Simulation summary

non-crystalline HfO₂ carrying 6.7 fluorine atoms per nm² of surface, surface F atom (bonded to Hf; accepting an H bond from O; 1.6 Å below the adsorbate-free surface's top heavy atom) beside intact adsorbed EtOH, θ = 0.84 nm⁻² by r2SCAN on r2SCAN+rVV10 geometries (remark: one small patch, and a learned potential made the glass; the surface is metastable, as it has a lower form; a bond of the surface opens) → initial-state Bader charge of F (no core hole) -0.76 e, q_Bader(F) with the core hole (hole charge included) 0.01 e